First-principles data

(2×1)-reconstructed Si(100) surface with one Si–OH and one Si–H per dimer, all Si–OH on the same side of the row, surface O atom (bonded to Si, and to Si of the adsorbate; level with the adsorbate-free surface's top heavy atom; one of 2 alike) beside the adsorbed product of the step O-H* + O-Si(SiCl3)Cl2* → (O)2Si(SiCl3)Cl* + HCl (earlier: Si2Cl6 binds at O-H and loses Cl as HCl; SiCl3 = trichlorosilyl), coverage = 0.85/nm2 by r2SCAN+rVV10 (remark: the surface is metastable, as it has a lower form; the product may have lower forms) => bond length d(O-Si) 1.67 Å, O(surface)-Si(adsorbate) bond distance 1.63 Å
α-cristobalite SiO2 (101) with silanol number αOH = 4.9 nm⁻² (single silanols), surface O atom (bonded to Si, and to Hf of the adsorbate; 0.3 Å below the adsorbate-free surface's top heavy atom) beside the adsorbed product of the step O-HfCl3* + Me2NNH2 → O-HfCl2(NHNMe2)* + HCl (earlier: HfCl4 binds at O-H and loses Cl as HCl), coverage = 0.61/nm2 by r2SCAN+rVV10 (remark: the product may have lower forms) => bond length d(O-Si) 1.60 Å, O(surface)-Hf(adsorbate) bond distance 1.95 Å